DFT results

a-SiO2 (4.1 OH/nm²), reaction O-H* + HfCp(NMe2)3 → O-Hf(C5H5)(NMe2)2* + HNMe2 (HfCp(NMe2)3 = (cyclopentadienyl)tris(dimethylamido)hafnium), lateral cell area: 1.45 nm² / r2SCAN+rVV10 (remark: one patch of a glass that a learned potential made; the slab has a lower form) / final-state (FS) bond length of the new Hf–O bond 2.07 Å